{"formula": "amorphous-phase ScSi", "case": "from a melt-quench simulation", "xc": "GGA-PBEsol", "remark": "a learned potential made the glass", "min. Sc–Sc NN distance [Å]": 2.61, "minimum Sc–Si interatomic distance [Å]": 2.45, "min. Si–Si NN distance [Å]": 2.28}
{"formula": "ScAl", "sg": "Pm-3m", "case": "randomly placed Sc vacancies, defect-to-lattice-site ratio 6.1:100, corresponding to 12% of the scandium positions", "xc": "GGA-PBEsol", "smallest nearest-neighbour separation between scandium atoms [Å]": 3.05, "shortest Sc–Al distance [Å]": 2.72, "smallest nearest-neighbour separation between aluminum atoms [Å]": 2.69}
{"formula": "Al2Sc", "sg": "Fd-3m", "case": "randomly placed Al atoms on Sc sites, 5.9 per 100 lattice sites, or 18% of the Sc sites", "xc": "GGA-PBEsol", "smallest nearest-neighbour separation between scandium atoms [Å]": 3.21, "shortest Sc–Al distance [Å]": 3.00, "smallest nearest-neighbour separation between aluminum atoms [Å]": 2.61}
{"formula": "Al3Sc", "sg": "Pm-3m", "case": "antisite disorder, long-range order parameter 0.90, where 1 is ordered and 0 random", "xc": "GGA-PBEsol", "smallest nearest-neighbour separation between scandium atoms [Å]": 2.91, "shortest Sc–Al distance [Å]": 2.81, "smallest nearest-neighbour separation between aluminum atoms [Å]": 2.76}